DFT results

crystal & system & theory & remark & result \\
\hline
InMe3 adsorbed on fluorinated α-Al2O3(0001), with 15.3 bridging F per nm² & coverage 0.73 per nm², intact & RPBE-D3//r2SCAN+rVV10 & not checked against measurements & adsorbate binding energy Eb (more negative = stronger binding) -0.48 eV \\
polar o-HfO2 with 3.12% of the cations replaced by Sr and 1.56% of the O sites left vacant as compensation & (001) film at -1% biaxial strain, one quasi-random Hf31SrO63 cell, single domain, axis 1 the long one and 3 along the polarization as counted from fluorite & DFT (r2SCAN) & not checked against measurements & elastic stiffness coefficient c44 (Voigt notation) 95 GPa; elastic stiffness coefficient c55 (Voigt notation) 92 GPa; elastic stiffness coefficient c66 (Voigt notation) 132 GPa \\
orthorhombic Hf0.5Zr0.5O2 capacitor with W(001) electrodes & model's 10 W atoms bonded to nine W and one O in the electrode in a stack & PBEsol on r2SCAN geometries & atoms' shifts narrowly missed their lab check; one small model of the interface & avg. W 4f ΔBE (initial state, vs. electrode-interior avg.) 0.06 eV; lowest initial-state W 4f chemical shift referenced to the mean peak position inside the electrode -0.21 eV; highest initial-state W 4f chemical shift referenced to the mean peak position inside the electrode 0.30 eV \\
Ti(NH3)* → Ti* + NH3* on the N/Ti-terminated (100) surface of TiN & - & optB88-vdW//rev-vdW-DF2 & the same calculation in rev-vdW-DF2 missed its lab check & transition-state energy relative to the adsorbed reactant 0.55 eV \\